Simulation summary

When C2H6 adsorbed on hydroxylated bixbyite Y2O3(111), with 3.1 bridging OH per nm² (coverage 0.52 per nm², intact) is calculated with r²SCAN+rVV10, the shortest H-Y bond length between adsorbate and surface is 2.72 Å, the largest adsorption-induced change in C-H bond length is 0.007 Å and the largest change in carbon-carbon bond length on adsorption is 0.000 Å.